Computed values

clean Rh(111), surface Rh atom (bonded to 9 Rh, and to Cl of the adsorbate; level with the adsorbate-free surface's top heavy atom; one of 6 alike) beside reacted Si2Cl6 (split into 2 × Cl2Si (on Rh) and 2 × Cl (on Rh)), 1.01 nm⁻² coverage
functional: r2SCAN ΔSCF on r2SCAN+rVV10 geometries
remark: its lab check passed, but had no case like this; other products may be lower
core-level Rh 3d5/2 binding energy (from the Fermi level, calibrated to one measured line): 306.86 eV
core-level Rh 3d5/2 binding-energy shift (relative to the substrate's own line): -0.36 eV
initial-state part of the Rh 3d5/2 shift (relative to the substrate's own line): -0.41 eV
final-state (screening) part of the Rh 3d5/2 shift (relative to the substrate's own line): 0.05 eV